formula & case & method & remark & result \\
\hline
clean (0001) surface of ruthenium & C atom (bonded to 3 H and C; one of 6 alike) of intact adsorbed SiH2(NHtBu)2, coverage = 0.63/nm2 & RPBE ΔSCF on r2SCAN+rVV10 geometries & its lab check passed, but had no case like this; at best metastable, as a reacted form is lower & core-level C 1s binding energy (from the Fermi level, calibrated to one measured line) 284.77 eV \\
amorphous SiO$_2$ with a surface fluorine density of 4.1 nm⁻² & C atom (bonded to 3 C and Hf; one of 2 alike) of intact adsorbed Hf(MeCp)2Me(OMe), coverage = 0.69/nm2 & HSE06 ΔSCF on r2SCAN+rVV10 geometries & its lab check passed, but had no case like this; one small patch, and a learned potential made the glass; the surface is metastable, as it has a lower form; partly dissociated, with a bond stretched by over 18% & core-level C 1s binding energy (from the vacuum level of the adsorbate-free surface, calibrated to one measured line) 290.64 eV \\
bare anatase TiO2(101) & C atom (bonded to O and Mo; one of 6 alike) of intact adsorbed Mo(CO)6, coverage 0.86 per nm² & HSE06 ΔSCF on r2SCAN+rVV10 geometries & its lab check passed, but had no case like this & core-level C 1s binding energy (from the vacuum level of the adsorbate-free surface, calibrated to one measured line) 293.64 eV \\
bare θ-TaN(0001), ending in Ta & C atom (in C2H6Si; bonded to 3 H and Si, and to Ta of the surface) of reacted SiMe3Cl (split into C2H6Si (on Ta), CH3 (on Ta) and Cl (on Ta)), coverage = 1.12/nm2 & RPBE ΔSCF on r2SCAN+rVV10 geometries & its lab check passed, but had no case like this; the surface is metastable, as it has a lower form; other products may be lower & core-level C 1s binding energy (from the Fermi level, calibrated to one measured line) 283.86 eV \\
Si0.5Ge0.5(100), with OH on each dimer's Si and H on its Ge, on alternate sides of the row & C atom (in C4H10Al; bonded to 2 H, C and Al; one of 2 alike) of reacted AlEt3 (split into C4H11AlO (with OH from the slab, with no bond to the surface) and C2H5 (on Si)), coverage 0.82 per nm² & HSE06 ΔSCF on r2SCAN+rVV10 geometries & its lab check passed, but had no case like this; one random arrangement of the alloy; other products may be lower & core-level C 1s binding energy (from the vacuum level of the adsorbate-free surface, calibrated to one measured line) 288.63 eV \\
Si(100)-(2×1), with one F on each dimer atom & C atom (in C6H18N3Ti; bonded to 3 H and N; one of 6 alike) of reacted Ti(NMe2)4 (split into C6H18FN3Ti (with F from the slab, with no bond to the surface) and C2H6N (on Si)), coverage 0.85 per nm² & HSE06 ΔSCF on r2SCAN+rVV10 geometries & its lab check passed, but had no case like this; other products may be lower & core-level C 1s binding energy (from the vacuum level of the adsorbate-free surface, calibrated to one measured line) 291.47 eV \\
Al$_2$O$_3$(1$\bar{1}$02) (α phase, hydroxylated, terminal OH: 4.1 nm⁻², bridging OH: 4.1 nm⁻²) & C atom (bonded to H, N and C; one of 2 alike) of intact adsorbed pyridine, coverage = 0.82/nm2 & PBEsol ΔSCF on r2SCAN+rVV10 geometries & - & core-level C 1s binding energy (from the vacuum level of the adsorbate-free surface, calibrated to one measured line) 290.67 eV \\
bare Mo(110) & C atom (in C4H11NSi; bonded to 2 H, N and C) of reacted SiH3(NEt2) (split into C4H11NSi (on Mo) and 2 × H (on Mo)), coverage 0.89 per nm² & RPBE ΔSCF on r2SCAN+rVV10 geometries & its lab check passed, but had no case like this; other products may be lower & core-level C 1s binding energy (from the Fermi level, calibrated to one measured line) 285.83 eV \\
Ir(111), with a quarter layer of O in fcc hollows (2×2) & C atom (bonded to O and Co, and to 3 Ir of the surface) of intact adsorbed Co(CO)3(NO), coverage 0.98 per nm² & RPBE ΔSCF on r2SCAN+rVV10 geometries & its lab check passed, but had no case like this; partly dissociated, with a bond stretched by over 18%; at best metastable, as a reacted form is lower & core-level C 1s binding energy (from the Fermi level, calibrated to one measured line) 285.20 eV \\
fluorinated monoclinic HfO$_2$($\bar{1}$11) surface (18.3 F/nm²) & C atom (bonded to 2 H, C and Al; one of 2 alike) of intact adsorbed AlEt3, coverage = 0.76/nm2 & PBEsol ΔSCF on r2SCAN+rVV10 geometries & its lab check passed, but had no case like this; the surface is metastable, as it has a lower form; partly dissociated, with a bond stretched by over 18%; a bond of the surface opens & core-level C 1s binding energy (from the vacuum level of the adsorbate-free surface, calibrated to one measured line) 289.58 eV \\
OH/H-terminated Ge(100)-(2×1) (one of each per dimer, all OH on the same side of the dimer row) & C atom (in C2H5; bonded to 2 H and C, and to Ge of the surface) of reacted ZnEt2 (split into C2H6OZn (with OH from the slab, on O) and C2H5 (on Ge)), coverage = 0.78/nm2 & HSE06 ΔSCF on r2SCAN+rVV10 geometries & its lab check passed, but had no case like this; other products may be lower & core-level C 1s binding energy (from the vacuum level of the adsorbate-free surface, calibrated to one measured line) 288.75 eV \\
hydroxylated wurtzite-phase ZnO(10$\bar{1}$0) carrying 3.0 terminal and 3.0 bridging OH with 3.0 co-adsorbed H$_2$O per nm² & C atom (in C6H18N3Sn; bonded to 3 H and N; one of 6 alike) of the adsorbed product of the step O-H* + Sn(NMe2)4 → O-Sn(NMe2)3* + HNMe2, coverage = 0.75/nm2 & PBEsol ΔSCF on r2SCAN+rVV10 geometries & its lab check passed, but had no case like this; the product may have lower forms & core-level C 1s binding energy (from the vacuum level of the adsorbate-free surface, calibrated to one measured line) 290.13 eV \\
bare Co(0001) & C atom (bonded to O and W, and to 2 Co of the surface; one of 3 alike) of intact adsorbed W(CO)6, coverage 1.19 per nm² & r2SCAN ΔSCF on r2SCAN+rVV10 geometries & its lab check passed, but had no case like this; at best metastable, as a reacted form is lower & core-level C 1s binding energy (from the Fermi level, calibrated to one measured line) 285.59 eV \\
GaN(10$\bar{1}$0) (clean surface) & C atom (in CH3; bonded to 3 H, and to Ga of the surface) of reacted AlMe2(OiPr) (split into C4H10AlO (on Ga and N) and CH3 (on Ga)), coverage = 1.01/nm2 & HSE06 ΔSCF on r2SCAN+rVV10 geometries & its lab check passed, but had no case like this; other products may be lower & core-level C 1s binding energy (from the vacuum level of the adsorbate-free surface, calibrated to one measured line) 288.23 eV \\
bare monoclinic ZrO2(-111) & C atom (bonded to 3 H and N; C-N 1.43 Å; one of 7 alike) of intact adsorbed Sn(NMe2)4, coverage 0.75 per nm² & r2SCAN ΔSCF on r2SCAN+rVV10 geometries & its lab check passed, but had no case like this & core-level C 1s binding energy (from the vacuum level of the adsorbate-free surface, calibrated to one measured line) 290.09 eV \\
bare Rh(111) & C atom (bonded to 3 H and C; one of 3 alike) of intact adsorbed tBuNH2, coverage 1.01 per nm² & PBEsol ΔSCF on r2SCAN+rVV10 geometries & its lab check passed, but had no case like this & core-level C 1s binding energy (from the Fermi level, calibrated to one measured line) 284.43 eV \\
clean (111) surface of platinum & C atom (in CH3Al; bonded to 3 H and Al) of reacted AlMe3 (split into CH3Al (on Pt) and 2 × CH3 (on Pt)), coverage = 0.94/nm2 & RPBE ΔSCF on r2SCAN+rVV10 geometries & its lab check passed, but had no case like this; other products may be lower & core-level C 1s binding energy (from the Fermi level, calibrated to one measured line) 283.36 eV \\